hexagonal RhGa₂Al₆ [P6̄2m, No. 189] / r²SCAN / unscreened intraband plasma energy 6.85 eV / smallest principal Drude plasma energy ħω_p 5.21 eV / lowest bulk plasmon energy 16.65 eV / LSPR quality factor −ε′/ε″ (λ = 633 nm) 0.04 / solar absorptivity of the opaque material 30 % / daylight transmission at 10 nm thickness 8 %